Simulation summary

formula	theory	nearest Ta neighbor distance at the minimum-energy binding site [Å]	adatom height at the lowest-energy site, relative to the outermost atom of the clean surface [Å]	net Bader charge at the lowest-energy adsorption site [e]	Hirshfeld spin moment (absolute value) of the adsorbed atom at its global-minimum adsorption site [μB]
one Pt atom adsorbed on the Ta(110) slab with an applied equibiaxial tensile strain of 1.5%	r2SCAN+rVV10	2.53	1.81	-1.08	0.00